First-principles data

With LDA, we obtain for rhombohedral CsK₂InCl₆ (space group R3) a cell volume per atom of 30.9 Å³/atom.
Calculations on orthorhombic La₂LuNi₂ (space group Cmmm) with BEEF-vdW yield a DOS within ~0.2 eV of EF of 0.844 states/eV per atom, an isotropically averaged Drude plasma energy of 2.917 eV and a ρ0λ averaged over transport directions of 19.82 10⁻¹⁶ Ω m².
With GGA-PBEsol, we obtain for tetragonal GaAl₂PAs₂ (space group I4̄m2) (under uniaxial strain of +1% in the [001] direction) a strain energy Es of 0.511 meV per atom and a uniaxial stress (tension positive) of 0.773 GPa.
With r²SCAN, we obtain for IrPdCuGa (space group F-43m) (-1% biaxial strain in the (001) plane) a density ρ of 13.39 g/cm^3, a mean NN distance of 2.591 Å, a minimum first-shell distance around Cu of 2.591 Å, a distance from Cu to its farthest first-shell neighbor of 2.591 Å and a perpendicular strain ε⊥ along the (001) normal of 1.503 %.
Calculations on rhombohedral Ag₃SF (space group R3) with r²SCAN+D3(BJ) yield a computed electronic band gap of 0.73 eV.
With rVV10, we obtain for W2Mo2S7Se (space group P3m1) (+1.5% biaxial strain in the (0001) plane) (remark: without LO-TO splitting) a highest Γ-point phonon frequency of 434 1/cm.
Calculations on rhombohedral NaGeSb (space group R3m) with r²SCAN (remark: doubtful: the gap is so narrow that the bands may be inverted) yield a mh* (harmonic average over directions) of 0.282 mₑ.
Calculations on tetragonal FeRh₂In (space group P4/mmm) (at p = 9 GPa) with TASK yield a computed electronic band gap of 0.00 eV.
With HSE06, we obtain for rhombohedral Cs₂Rb₂BeAsP (space group R3m) (ε_biax = +0.75% in the (0001) plane) a computed electronic band gap of 1.41 eV.
With r²SCAN, we obtain for SrHOI (space group P63mc) an ε(0) of 6.8.
With GFN1-xTB (tight binding), we obtain for orthorhombic SiC (space group Imm2) (+2.25% biaxial strain parallel to (010), zero out-of-plane strain) a strain energy Es of 16.33 meV per atom and a mean in-plane stress σ∥ (positive = tensile) of 9.550 GPa.
With r²SCAN, we obtain for orthorhombic Ga₂NP (space group Pmc2₁) a density ρ of 4.964 g/cm^3, a mean NN distance of 2.074 Å, a lattice parameter along the a axis of 3.515 Å, a b-axis lattice constant of 6.091 Å, a length of lattice vector c of 5.763 Å and a Ga-site bond length averaged over the 2 nearest neighbours of 2.010 Å.
Calculations on tetragonal Ru₂Ni₄AlGe₅ (space group I4/mmm) with r²SCAN (remark: doubtful: the cell and its end members may not have kept one structure) yield an energy relative to the composition-weighted average of RuNi₂Al₃ and RuNi₂Ge₃ in their P4/mmm forms of -6.849 meV per atom.
With GGA-PBEsol, we obtain for cubic Ti₆Ga₂C (space group Fm3̄m) (remark: doubtful: the cell's symmetry or starting geometry may have kept it from a lower structure) a lattice parameter along the a axis of 8.102 Å.
With evGW0@PBEsol, we obtain for trigonal CaGeSeO₆ (space group P312) a computed Eg (direct) of 5.991 eV.
Calculations on orthorhombic CsCuCdS₂ (space group Cmme) with TPSS (remark: doubtful) yield a mh* (harmonic average over directions) of 1.433 mₑ.
With r²SCAN+D3(BJ)-ATM, we obtain for cubic Cs₂LiTlCl₆ (space group Fm3̄m) (ε_biax = +1.5% in the (001) plane) (remark: without LO-TO splitting) a highest Γ-point phonon frequency of 265 1/cm.
With LDA, we obtain for LN-type ZnSnO₃ a cell volume per atom of 10.9 Å³/atom.
Calculations on orthorhombic Ca₃MgO₄ (space group Cmmm) (under uniaxial strain of -0.8% in the [001] direction) with GGA-PBEsol yield a computed electronic band gap of 3.82 eV.
Calculations on orthorhombic NbHfAl (space group Imma) with GGA-PBEsol (remark: without LO-TO splitting) yield a highest Γ-point phonon frequency of 465 1/cm.
With GGA-PBEsol, we obtain for cubic Na₂Rh (space group Fm3̄m) (at p = 1 GPa) a softest optical mode frequency at q = 0 (negative if unstable) of 162.5 1/cm.
With OFR2, we obtain for monoclinic NaLiCdI₄ (space group P2/m) an effective mass of electrons of 0.47 mₑ.
With GGA-PBEsol, we obtain for trigonal In₆PAs₅ (space group P3m1) a cell volume per atom of 27.7 Å³/atom.
Calculations on orthorhombic Ni₂Si (space group Pmmn) with HISS yield a DOS within ~0.2 eV of EF of 0.206 states/eV per atom.